Calculations on Mn_Co (next to 8 Co and 4 Ti) in Ti2RhCo5 in I4/mmm, no. 139 (substitution level 1/20) with DFT (PBEsol) yield a density of states within about 0.4 eV of the Fermi level of 1.298 states/eV per atom and a largest spin moment on one atom of 2.507 μB.
Calculations on neutral V_Si (site 3 of 8) in Zr2Ti5NiSi8 in Pm, no. 6 (calculated in a cell of 32 atoms) with DFT (r2SCAN) yield a density of states within about 0.4 eV of the Fermi level of 0.554 states/eV per atom.
Calculations on Ta substituting for Cr in C15 NbCr2 in Fd-3m (1 in 16) with DFT (r2SCAN) yield a density of states within about 0.4 eV of the Fermi level of 0.947 states/eV per atom.
With SOGGA, we obtain for Si11C in P-4m2, no. 115 a density of states within about 0.4 eV of the Fermi level of 0.076 states/eV per atom.
Calculations on Ca3Ti5SbO12 in P1, no. 1 (two solute atoms far from each other) with hybrid DFT (HSE06) yield a density of states within about 0.4 eV of the Fermi level of 0.135 states/eV per atom.
Calculations on neutral V_O in Ra2ScPtO6 in Fm-3m, no. 225 (calculated in a cell of 40 atoms) with DFT-LDA yield a density of states within about 0.4 eV of the Fermi level of 0.543 states/eV per atom.
With DFT (PBEsol), we obtain for Fe6CoNi in R-3m, no. 166 a density of states within about 0.4 eV of the Fermi level of 0.917 states/eV per atom, a spin polarisation near the Fermi level of -27.91 % and a largest spin moment on one atom of 2.654 μB.
Calculations on BaSr2Mg in C2/m, no. 12 with OFR2 yield a density of states within about 0.4 eV of the Fermi level of 1.191 states/eV per atom.